Computed values

[WC] MoHfGa2O8 (Cm) (remark: doubtful): effective mass of electrons = 2.20 m_0
[PBEsol] In4Al2As5P (P1) (remark: doubtful: the gap is so narrow that the bands may be inverted): effective mass of electrons = 0.02 m_0
[r²SCAN] CrOCl (Pmmn), sheet, 3-layer: effective mass of electrons = 1.15 m_0
[PBEsol] Sn2ZrHfO8 (P-1): effective mass of electrons = 0.40 m_0
[rev-vdW-DF2] SnGePCl (Pmn21): effective mass of electrons = 0.45 m_0
[PBE+D3(BJ)] GaInSe2 (Pm): effective mass of electrons = 0.09 m_0
[PBEsol] Li3NaC2O6 (C2/m): effective mass of electrons = 0.80 m_0
[PBE+D3(BJ)] I-WCu2S4: effective mass of electrons = 1.21 m_0
[r²SCAN+D3(BJ)] Sn3ZnO4 (Pmm2): effective mass of electrons = 0.47 m_0
[PBEsol] Cd2MgTeS2 (Cc) (remark: doubtful: it relaxed to a cell whose proportions differ from the given one's by over 8%): effective mass of electrons = 0.14 m_0
[PBEsol] Lu2Si4TaNbO16 (P-4m2): effective mass of electrons = 1.84 m_0
[r²SCAN] SnZnMgGeO6 (R3): effective mass of electrons = 0.28 m_0
[PBE+D3(BJ)] WSSe (P-3m1), sheet, 1 layer (remark: doubtful): effective mass of electrons = 0.64 m_0
[LDA] Al2In3Y3N8 (Cm): effective mass of electrons = 0.45 m_0
[vdW-DF2] ε-InSe (P-6m2) (remark: doubtful: the gap is so narrow that the bands may be inverted): effective mass of electrons = 0.05 m_0; vs experimental value: InSe (phase not stated): electron mass 0.143 m_e
[revPBE] Al4AsPSb2 (Cm): effective mass of electrons = 0.37 m_0
[PBEsol] ZrHf3Se8, sheet (remark: doubtful): effective mass of electrons = 0.35 m_0
[PBE] Li4GeSiS6 (Cm): effective mass of electrons = 0.81 m_0
[PBE+D3(BJ)] SiS2 (P4_2/nmc), sheet, 4-layer: effective mass of electrons = 0.27 m_0
[LDA (VWN)] In2TeSe (R3m), sheet, 1 layer thick: effective mass of electrons = 0.16 m_0
[r²SCAN] BiNaO2 (I4_1/amd): effective mass of electrons = 0.28 m_0
[LDA] Al4AsP3O16 (I-4): effective mass of electrons = 0.85 m_0
[LDA] Ge2Sb2S5 (P-3m1): effective mass of electrons = 0.22 m_0
[rev-vdW-DF2] Ge2Sb4SeTe7 (Cm) (remark: doubtful: the gap is so narrow that the bands may be inverted): effective mass of electrons = 0.16 m_0